First-principles data

Within v2-sregTM, a (101) film of CaCu4Zn4 (about 11 Å thick (on the ordered crystal's own axes), with Au for the outermost Cu) is found to have a work function of 4.33 eV.
The (110) face of tetrataenite (FeNi) (10.5 Å thin film) was studied in r2SCAN, where its work function equals 4.58 eV.
Within PBEsol, the BaMgAu2Ga (100) surface in I-4m2, no. 119 (4.4 Å thin film) is found to have a work function of 2.78 eV.
A two-dimensional structure of HfTaSe2Te2 in P2/m, no. 10 (2-layer-thick film) was studied in rMGGAC (remark: doubtful), where its work function equals 4.74 eV.